Sb$_4$SeY$_5$ [Immm] / r2SCAN+rVV10 / N(E$_F$) including spin-orbit coupling: 0.22 per eV per atom
BiMnCrO6 [P42nm] / r2SCAN+U / NN Mn–O separation: 1.89 Å / NN Cr–O separation: 1.97 Å / NN Bi–O separation: 2.09 Å
Rb3Nb(O2)4 [I-42m] / hybrid DFT (HSE06) / calculated E$_g$^dir: 4.81 eV / calculated electronic band gap E$_g$ with SOC included: 4.65 eV
AgPtY$_2$ [P2$_1$/m] / DFT (r2SCAN) / real permittivity ε′ at 633 nm: -5.0 / Im(ε) at 633 nm: 9.5
Li$_4$O$_6$PdSn [C2] / DFT (r2SCAN) / valence-band separation E$_{v1}$ − E$_{v2}$: 0.11 eV
IrSSn$_3$ [C2/c] / DFT (r2SCAN) / calculated minimum vertical band gap in the presence of SOC: 0.29 eV
AuMn$_2$Pt$_9$ [P4/mmm] / DFT (r2SCAN) / magnetic moment at the Mn site: 4.06 μ_B
Mo2Ni5Ir2 [P-1] / DFT (r2SCAN) / ħω_p: 3.18 eV / root mean square (RMS) electron velocity on the Fermi surface: 2.38 ×10⁵ m/s / ρλ: 12.9 ×10⁻¹⁶ Ω m² / lowest Drude plasma frequency: 2.92 eV / maximum plasma frequency: 3.42 eV / ρ$_{0λ}$ along the best axis: 11.5 ×10⁻¹⁶ Ω m²
BiFeO$_6$Sr$_2$ [I4/m] / r2SCAN+U / E$_{form}$: -2.18 eV per atom
Cr$_2$O$_8$RhW [Cmmm] / r2SCAN+U / ΔE to next VB (same spin): 0.27 eV
Ag$_2$BaLi$_4$ [P4$_2$/mnm] / DFT (r2SCAN) / ε$_2$^inter(3 eV): 3.6 / ε$_2$^inter(5 eV): 2.4
As$_2$MnNi$_7$Te$_2$ [I4/mmm] / DFT (r2SCAN) / average volume of manganese atoms by Bader partitioning: 10.5 Å³ / average volume of nickel atoms by Bader partitioning: 12.3 Å³ / average volume of arsenic atoms by Bader partitioning: 19.6 Å³ / average volume of tellurium atoms by Bader partitioning: 24.1 Å³